Simulation summary

A fluorine dopant on an oxygen site complexed with an oxygen vacancy defect (FO–VO) in ordered Hf0.5Zr0.5O2 (space group Pc, No. 7) (polar orthorhombic phase, Hf and Zr in alternate (001) planes, charge 0, spin 1/2, on the O site with 2 Hf and 1 Zr at a mean 2.11 Å and the O site with 2 Hf and 2 Zr at a mean 2.19 Å, about C1 symmetry, nucleus: Hf with 6 O at 2.07 to 2.38 Å, 3.27 Å from the atom with the most spin) was studied in DD-PBE0 on HSE06 geometries, where its local spin population from Voronoi analysis equals 0.141 electrons.
Within transition-state theory on optB88-vdW//r2SCAN+rVV10, the reaction N-H* + Mo(C6H6)2 → N-Mo(C6H6)(C6H6·H)* on AlN(0001) with a mixed 3:1 NH2:NH3 termination, one group on every top Al atom (10 Pa gas pressure, 1.00 nm² cell) (remark: r2SCAN+rVV10 missed its lab check on sticking probabilities; a lower path may exist; a structure isn't fully relaxed; an upper limit; other bonds change too; the polar slab has an unscreened field; the product can fall back, so it assumes a further step that takes 1 s; with estimated vibrations) is found to have a common logarithm of the net per-site reaction rate in s⁻¹ at 150 °C, competition from other reactions ignored of -32.8, a common logarithm of the net per-site reaction rate in s⁻¹ at 250 °C, competition from other reactions ignored of -26.9, a common logarithm of the net per-site reaction rate in s⁻¹ at 350 °C, competition from other reactions ignored of -24.5 and a common logarithm of the net per-site reaction rate in s⁻¹ at 450 °C, competition from other reactions ignored of -22.9.
Within r2SCAN, the jump of one host La atom into a neighboring La vacancy in LaSi2 (space group I41/amd) (4.07 Å jump with fractional vector 0, -0.5, 0.25) (remark: not checked against measurements) is found to have an energy barrier E_b of 3.28 eV.
Within transition-state theory on HSE06-D3(BJ)//r2SCAN+rVV10, the reaction SiH2Cl2(g) → SiH2Cl* + Cl* (dissociative adsorption) at the two atoms of one dimer (bare Si and bare Si) on otherwise H-covered Si0.75Ge0.25(001)-2×1, strained to the lattice of Si (−1.0%) (2.36 nm² cell) (remark: r2SCAN+rVV10 missed its lab check on barriers; one random arrangement of the alloy) is found to have a log10(rate/s⁻¹) per free site from the gas at 1 Torr, 400 °C of 4.3, a log10(rate/s⁻¹) per free site from the gas at 1 Torr, 600 °C of 3.7, a log10(rate/s⁻¹) per free site from the gas at 1 Torr, 800 °C of 3.3 and a log10(rate/s⁻¹) per free site from the gas at 1 Torr, 1000 °C of 3.1.